First-principles data

* amorphous indium gallium oxide with an atomic In:Ga ratio of 2:1, O atom (bonded to 2 In and 2 Ga; 2.38 Å from the defect) at interstitial H (charge -1; as H on metal; nearest metals Ga at 1.7 Å, In at 2.2 Å, In at 2.8 Å, Ga at 2.9 Å and Ga at 3.1 Å): LAK on r2SCAN geometries (remark: such values missed their lab check; a learned potential made the glass; the structure isn't a minimum in HSE06; usually not the lowest form at this charge) quadrupole coupling C_Q of ¹⁷O -2.76 MHz
* amorphous In-Ga-Zn oxide (In:Ga:Zn = 1:1:4), Zn atom (neighbours O at 2.00, 2.02 and 2.03 Å; H at 1.64 Å; nearest metal Zn at 2.86 Å; 1.64 Å from the defect) at interstitial H (charge -1; as H on metal; nearest metals Zn at 1.6 Å, Zn at 1.8 Å, Zn at 2.7 Å, Zn at 3.0 Å and Ga at 3.1 Å): HSE06 on r2SCAN geometries (remark: such values missed their lab check; a learned potential made the glass; usually not the lowest form at this charge) quadrupole coupling C_Q of ⁶⁷Zn -19.4 MHz, field-gradient asymmetry η 0.31
* TaC (tantalum carbide) [Fm3̄m], vacancy-mediated migration of rhodium, occupying the C lattice site, associated with a missing C atom: r2SCAN meta-GGA (remark: not checked against measurements) solute-vacancy binding energy (positive if they attract) 0.11 eV
* Ni (nickel) [Fm3̄m], kink in the A-type step on the (111) surface, vicinal model: unreconstructed (9 7 13), interkink distance = 6.1 Å, terrace width = 8.2 Å, Ni site average for coordination 10 within 2.94 Å: DFT (PBEsol) outward displacement from the bulk site (normal to the vicinal surface) 0.04 Å, mean change in its bond lengths from the bulk -0.1 %, centre of its occupied d states (relative to the Fermi level) -1.89 eV, atomic magnetic moment 0.67 μB
* gas-phase silyl-transfer TS leading from the reactants IrCl₃ and SiHCl₃ to the products Ir(SiCl₃)Cl₂ and HCl, triplet PES: ωB97X-D3(BJ) Ir-Cl distance (breaking bond) 2.41 Å, Ir-Cl Mayer bond order (breaking bond) 0.70, H-Si distance (breaking bond) 2.36 Å, H-Si Mayer bond order (breaking bond) 0.10, Ir-Si distance (forming bond) 2.30 Å, Ir-Si Mayer bond order (forming bond) 0.97
* gaseous SiMe3(dmp), name: (3-dimethylaminopropyl)trimethylsilane: G0W0@ωB97X-D3(BJ)//ωB97X-D3(BJ) binding energy of occupied level 7 (counted from the highest, with levels of like energy grouped) 13.1 eV, binding energy of occupied level 8 (counted from the highest, with levels of like energy grouped) 13.5 eV, binding energy of occupied level 9 (counted from the highest, with levels of like energy grouped) 13.8 eV, binding energy of occupied level 10 (counted from the highest, with levels of like energy grouped) 14.1 eV, binding energy of occupied level 11 (counted from the highest, with levels of like energy grouped) 14.5 eV, binding energy of occupied level 12 (counted from the highest, with levels of like energy grouped) 14.7 eV
* pristine α-Al₂O₃(11̄02), etch step *AlCl2 + HCl(g) → *AlCl2-Cl + H (on 1 Cl) (HCl splitting its H-Cl bond; once the site has reacted with 2 HCl), 1.22 nm² surface cell: HSE06-D3(BJ)//r2SCAN+rVV10 (remark: not checked against measurements; a lower path may exist; other bonds change too; the product isn't quite the equation's) reverse barrier 0.43 eV
* m-hafnium oxide, substitutional vanadium impurity at the hafnium site, charge -1, spin 1, about C1 symmetry, nucleus: O with 3 Hf at 2.12 to 2.22 Å and 1 V at 2.15 Å, 2.15 Å from the atom with the most spin: r2SCAN on HSE06 geometries (remark: in a test radical the isotropic part was over 25% off the all-electron value) isotropic ¹⁷O hyperfine coupling a 0.45 MHz, axial ¹⁷O hyperfine coupling b (A∥ = a + 2b) -1.28 MHz
* a free-standing (0001) film of 6 cation layers cut from wurtzite (P63mc) ZnO, 2×2 cell, with 1 × (NH2⁻ added on the positive face and H⁺ added on the negative face) per 36 Å² cell: r2SCAN+rVV10 (remark: not checked against measurements) polar displacement in the film's middle as a share of the bulk's (along the bulk's direction) 76 %, polar displacement of the cations relative to the anions in the film's middle (in-plane magnitude) 0.003 Å, polar displacement of the cations relative to the anions in the film's middle (toward the positive face) 0.472 Å
* reaction of the F⁻ anion with SiH₂(OH)–SnH₃ (model compound for SiGeSn) that cleaves the Si–Sn linkage in water, microsolvated by 3 extra waters, 1 mol/L etchant, associative route: DLPNO-CCSD(T)/CBS//B3LYP-D4 plus ωB97M-V/SMD solvation (remark: this method missed its lab check; the change with temperature is unreliable; rough, as its top isn't a saddle) log10 of the Eyring rate per bond in s⁻¹ (80 °C, 1 mol/L of etchant) 5.2
* O-vacancy defect in a-In-W-Zn-O of metal composition In:W:Zn = 3:1:2 (atomic), avg. over sites: DD-PBE0 (remark: a learned potential made the glass; not checked against measurements) lowest single-hop barrier (charge +2, the vacancy moves) 0.66 eV
* quartz (silica) [P3₂21], gallium-hydrogen pair (Ga_Si–Hᵢ), minimum-energy configuration at every charge state: HSEsol (remark: not checked against measurements) transition level above valence band (+1/0) 0.18 eV, pressure coefficient of the transition level's height above the valence band (+1/0) 20 meV/GPa, pressure coefficient of the transition level's depth below the conduction band (+1/0) 84 meV/GPa